First-principles data

| Compound | Symmetry | Method | Refractive index at 589 nm (at 9° from c) | Refractive index at 589 nm (along b) | Refractive index at 589 nm (nearly perpendicular to the bc plane) |
|---|---|---|---|---|---|
| ScCmGe2O7 | C2 | r2SCAN shifted to the HSE06 gap | 1.83 | 1.87 | 1.89 |